Computed values

[r²SCAN] ZrIr₆Al [P4/mmm, No. 123], uniaxial strain ∥ [001]: +1%: lattice constant a = 3.905 Å, lattice constant c = 7.775 Å, density = 17.81 g/cm³, mean distance to the nearest neighbour = 2.715 Å, shortest distance from Ir to its first shell of neighbours = 2.700 Å, longest distance from Ir to its first shell of neighbours = 2.812 Å
[SevenNet-l3i5+D3(BJ) (machine-learned potential)] RbGdSeS [P2/m] (remark: without LO-TO splitting): highest zone-center phonon = 232 cm⁻¹
[r²SCAN] Pd₈Zn₂Bi [C2/m, No. 12]: density of states within about 0.4 eV of the Fermi level = 0.453 states/eV per atom
[HSE06] fluorite CaF₂, ε_biax = +3% in the (110) plane: theoretical band gap = 9.07 eV; vs lab value: unstrained CaF2 (fluorite, Fm-3m): band gap = 12.0 eV
[r²SCAN] TiAu₄ [I4/m, No. 87], uniaxial strain ∥ [100]: +0.5%: lattice constant c = 3.958 Å, density = 16.36 g/cm³, mean distance to the nearest neighbour = 2.805 Å, shortest distance from Ti to its first shell of neighbours = 2.839 Å, longest distance from Ti to its first shell of neighbours = 2.924 Å; vs lab value: unstrained TiAu4 (D1a, I4/m): a = 6.46, c = 3.975 Å
[r²SCAN] Rb₂SnCl₄ [C2/m, No. 12]: lattice constant a = 12.98 Å, lattice constant b = 4.331 Å, lattice constant c = 8.774 Å, density = 3.225 g/cm³, mean distance to the nearest neighbour = 2.980 Å, β of the conventional cell = 115.8 °
[r²SCAN] SrYAuS₃ [P2₁/m, No. 11]: theoretical band gap = 0.35 eV
[r²SCAN] K2PbHfSe4 [P2/m]: formation energy = -1.34 eV per atom
[r²SCAN] Be3HgS4 [P-43m]: hole mass (harmonic mean over directions) = 0.534 m_e, shear modulus (Hill average) = 40.97 GPa, Young's modulus (Hill average) = 106.1 GPa, elastic constant C11 = 128.4 GPa, elastic constant C12 = 65.13 GPa
[HSE06] LaCmBr₃Cl₃ [P6̄, No. 174]: magnetic moment = 0.88 μB per atom
[PBEsol] HgIn₄As₄Se [R3m, No. 160]: volume = 28.4 Å³ per atom
[rigid-ion Morse (force field)] MgZn₄O₅ [Immm, No. 71] (remark: without LO-TO splitting): highest zone-center phonon = 670 cm⁻¹
[MS0] WNi₂Ga [P4/mmm, No. 123]: density of states within about 0.2 eV of the Fermi level = 0.810 states/eV per atom, mean Fermi velocity = 4.059 10⁵ m/s
[vdW-DF-C09] K6ZnCdH10 [I-42m], -2% biaxial strain in the (001) plane: theoretical smallest direct gap = 3.619 eV
[PBEsol] Cu2CdSiTe4 [Aem2]: bulk modulus = 53 GPa
[Tersoff (force field)] 4H-Ge, applied [0001]–[112̄0] shear of +4.5% (remark: without LO-TO splitting): highest zone-center phonon = 339 cm⁻¹; vs lab value: unstrained Ge (diamond, Fd-3m): highest zone-centre phonon = 300.7 cm⁻¹ (single crystal, 298 K, Raman scattering)
[HISS] CdFe₃O₄ [R3̄m, No. 166]: largest spin moment on one atom = 3.519 μB
[HSE06] Mg2GdAg [I4/mmm]: volume = 22.4 Å³ per atom
[PBEsol] CaSnS₂ [P4/nmm, No. 129], P21/m symmetry prior to optimization: lattice constant a = 4.029 Å, lattice constant c = 11.47 Å, density = 3.975 g/cm³, mean distance to the nearest neighbour = 2.816 Å, shortest distance from Sn to another atom = 2.846 Å
[HSE06] K2CdGe [Cmcm], at 3 GPa: lattice constant a = 10.09 Å, lattice constant b = 7.908 Å, lattice constant c = 6.047 Å, density = 3.623 g/cm³, mean distance to the nearest neighbour = 3.000 Å, shortest distance from K to its first shell of neighbours = 3.417 Å
[r²SCAN] MnSn2TaO8 [Cmm2]: volume = 11.7 Å³ per atom
[r²SCAN] Sc₅Co₄Ga [P4/mmm, No. 123], uniaxial strain ∥ [100]: +1.6%: magnetic moment = 0.16 μB per atom
[r²SCAN] Rb₂NaZnF₆ [I4/mmm, No. 139], constrained to the K₂NaZnF₆ lattice: bulk modulus = 64 GPa
[PET-MAD-S 1.6+D3(BJ) (machine-learned potential)] CsTlCu₂Br₄ [I222, No. 23]: volume = 32.9 Å³ per atom
[r2SCAN+D3(BJ)] VAsO₅ [P4/nmm, No. 129]: onset of strong absorption (10 per μm) = 2.970 eV, reflectance at 589 nm = 18.06 %, refractive index at 589 nm = 2.478, extinction coefficient at 589 nm = 0.004, refractive index at 193 nm = 1.558, extinction coefficient at 193 nm = 1.182
[r²SCAN] PbBi2S4 [Cmcm]: onset of strong absorption (10 per μm) = 1.887 eV, reflectance at 589 nm = 45.06 %, refractive index at 589 nm = 4.923, refractive index at 193 nm = 0.971, extinction coefficient at 193 nm = 1.803
[r²SCAN] BaCaNH [P6₃mc, No. 186], [0001] axis strained by +2.4%, remaining dimensions unchanged (remark: doubtful: two programs disagree under PBEsol): electron effective mass = 2.81 electron masses
[vdW-DF-C09] Rh₃Cu₇ [Cm, No. 8] (remark: doubtful: it includes the strain energy of another functional's geometry): formation energy = 0.06 eV per atom
[SevenNet-l3i5 (machine-learned potential)] FeMn₅ [P4/mmm, No. 123]: shear modulus (Hill average) = 89.18 GPa, Young's modulus (Hill average) = 240.0 GPa, elastic constant C11 = 449.7 GPa, elastic constant C12 = 126.1 GPa, elastic constant C13 = 232.0 GPa, elastic constant C33 = 275.7 GPa
[SevenNet-0 (machine-learned potential)] FePtAl2 [P4/mmm]: elastic constant C44 = 85.17 GPa, Poisson's ratio (Hill average) = 0.375, longitudinal speed of sound in a polycrystal = 5.129 km/s, transverse speed of sound in a polycrystal = 2.297 km/s, elastic Debye temperature = 328.3 K
[PBEsol] Ni₃GeSi₂ [Pmm2, No. 25], applied [001]–[100] shear of +4.5%: density of states within about 0.4 eV of the Fermi level = 0.300 states/eV per atom, energy relative to the unstrained cell = 8.484 meV/atom, shear stress = 5.024 GPa
[HSE06] YIn4 [P21/m]: formation energy = -0.36 eV per atom